DFT results

compound & case & method & remark & C_Q(¹⁷O) [MHz] & asymmetry parameter η of the electric field gradient tensor \\
\hline
amorphous InGaZnO4 generated with a cooling rate of 3 K/ps & O atom (bonded to 2 Ga and 1 Zn; 2.86 Å from the defect) at an O vacancy (charge 0; the missing O was bonded to 1 In, 1 Ga and 2 Zn; nearest metals Ga at 1.6 Å, Zn at 1.9 Å, Zn at 2.5 Å, In at 2.5 Å and Ga at 3.5 Å) & r²SCAN & such values missed their lab check; a learned potential made the glass & 4.16 & 0.45 \\
amorphous gallium-zinc oxide (5:1 Ga:Zn) & O atom (neighbours Ga at 1.85 Å (which has 4 O), Ga at 1.88 Å (3 O), Zn at 2.18 Å (5 O); 2.71 Å from the defect) at an O vacancy (charge 0; the missing O was bonded to 3 Ga; nearest metals Ga at 1.5 Å, Ga at 1.9 Å, Ga at 2.5 Å, Ga at 3.1 Å and Ga at 3.5 Å) & LAK on r²SCAN geometries & such values missed their lab check; a learned potential made the glass; the sign means little, as η is near 1 & -3.53 & 0.99 \\